Computed values

Crystal	Symmetry	System	Method	Remark	Result
Mn	P4132	-	r2SCAN	-	θ_CW -2230 K
ordered Mg0.25Cd0.25Zn0.5Te	I-42m	Cd vacancy (VCd)	HSE06	further charges may be stable	(2+/0) CTL above the VBM 0.22 eV; (2+/0) CTL below the CBM 2.02 eV